DFT results

1. low-density amorphous InGaZnO4 (5.24 g/cm³), O atom (bonded to 2 In, 1 Ga and 1 Zn; 3.38 Å from the defect) at an O vacancy holding one H (charge +1; as H on metal; the missing O was bonded to 1 Ga and 2 Zn; nearest metals Ga at 1.6 Å, Zn at 2.0 Å, Zn at 2.1 Å, Zn at 3.4 Å and Ga at 3.6 Å): LAK on r2SCAN geometries (remark: such values missed their lab check; a learned potential made the glass; the sign means little, as η is near 1) ¹⁷O C_Q -1.87 MHz
2. amorphous indium gallium zinc oxide with an atomic ratio of In:Ga:Zn = 2:2:1, O atom (bonded to 4 In; 4.00 Å from the defect) at interstitial H (charge -1; as a hydroxyl; nearest metals Zn at 2.4 Å, In at 2.7 Å, In at 2.8 Å, Ga at 2.9 Å and In at 3.1 Å): LAK on r2SCAN geometries (remark: such values missed their lab check; a learned potential made the glass; metals trap two of the electrons, and in HSE06 such forms are almost never as stable as charge +1) ¹⁷O C_Q 2.08 MHz